DFT results

compound  case  functional  distance between the Ge and C atoms that become bonded in the reaction [Å]  MBO(Ge–C) for the bond formed during the reaction
product complex for the gas-phase ligand-exchange reaction Rh(CH2CHCH2)3 + GeH4 → RhH(CH2CHCH2)2 + GeH3CH2CHCH2  singlet  ωB97X-D3(BJ)  1.96  1.00